DFT-PBEsol gives Ti self-diffusion in bulk hcp Ti (remark: the same calculation in r2SCAN missed its lab check; not relaxed in its magnetic state) a migration barrier of the Ti vacancy of 0.53 eV.